Simulation summary

Task: estimate the scalar-relativistic LDA result for an isolated neutral Ni–La atom pair (lowest electronic state found, classical scattering by the repulsive part of the potential, by centre-of-mass energy) (remark: not checked against measurements).
Answer: momentum-transfer cross section (at 100 eV) 3.99 Å², momentum-transfer cross section (at 300 eV) 2.67 Å², momentum-transfer cross section (at 1000 eV) 1.55 Å² and momentum-transfer cross section (at 3000 eV) 0.827 Å²

Q: What does DFT-PBEsol give for randomly located hydrogen interstitial defects (H_i) in nickel monoaluminide in Pm-3m, no. 221 (2.8 per 100 lattice sites)?
A: The density is 6.03 g/cm³ and the volume change from the perfect crystal with as many sites (uncertain by 0.5 points or more) is 1.2 %.

Q: What does B2GP-PLYP-D3(BJ)//ωB97X-D3(BJ) give for dissociative ionization of gas-phase CuCl(C2H4) by electron impact to give Cu(C2H4)⁺ + Cl + 2e⁻ (remark: not checked against measurements)?
A: The thermochemical threshold energy at 0 K is 11.05 eV.

Task: estimate the r2SCAN+rVV10 result for wurtzite GaN with 8.33% Y on the cation sublattice ((0001) film at -2% biaxial strain, one quasi-random Ga44Y4N48 cell) (remark: not checked against measurements).
Answer: electromechanical coupling kt² 1.7 %